DFT results

TiN(111), with a full layer of NH in the places of the next N, reaction N-H* + Hf(NEtMe)4 → N-Hf(NEtMe)3* + HNEtMe (first ligand exchange), 0.93 nm² simulation cell | rev-vdW-DF2//r2SCAN+rVV10 (remark: r2SCAN+rVV10 missed its lab check on barriers; crowded by its periodic images) | activation barrier (from the adsorbed state): 1.15 eV | transition-state energy (relative to the separated reactants): 0.11 eV | reverse barrier (from the adsorbed products): 0.05 eV